Simulation summary

YIr3B2 [P6/mmm], (11-21) surface, sites: 1 / RPA, on RPBE's structures / ΔE_C* (RPA) 1.18 eV / ΔE_O* (RPA) -1.35 eV / E$_{ads}$(C) − E$_{ads}$(O) (RPA) 2.53 eV